Calculated properties

| crystal | system | theory | remark | C-H distance in the transition state (breaking bond) [Å] | magnitude of the transition state's imaginary frequency (rigid slab) [cm-1] | net Bader charge on the adsorbate in the transition state [e] | zero-point correction to the forward barrier [eV] |
|---|---|---|---|---|---|---|---|
| reaction MoCp(CO)2(NO)* → Mo(cyclo[CCHCHCHCH])(CO)2(NO)* + H* on Mo(321) precovered with 10.8 O per nm² | periodic surface cell of 1.67 square nanometres | rev-vdW-DF2 | the barrier may be too high, as the path starts above the reactants' lowest state | 1.56 | 984 | -3.21 | -0.19 |